compound	case	functional	remark	computed final-state band gap E_g of the thin slab (with surface states, without any gas-phase product) [eV]
otherwise hydrogen-terminated Si(111) surface	reaction CH3* + H* → CH4(g) (recombinative desorption) at two neighbouring top atoms (Si-CH3 and Si-H), 1.15 nm² surface cell	r2SCAN+rVV10	a state with two lone dangling bonds may have a lower, spin-polarized form; its k-points omit Γ, so the gap may be too wide	1.05